Simulation summary

Formula & Case & Functional & Remark & ΔE_vac(doped) − ΔE_vac(undoped) with ΔE_vac taken as positive minus negative polar face [eV] \\
\hline
a free-standing (001) film of 6 cation layers cut from polar orthorhombic (Pca21) HfO2 & polar axis c, 1×2 cell, with 2 × (OH⁻ added on the positive face and H⁺ added on the negative face), doped with 1 Al for Hf and 1 interstitial H per 52 Å² cell, dopants in the middle layers & r2SCAN on r2SCAN+rVV10 geometries & not checked against measurements; sensitive to the arrangement of H; its sign can depend on which middle layer the dopants took & 0.08 \\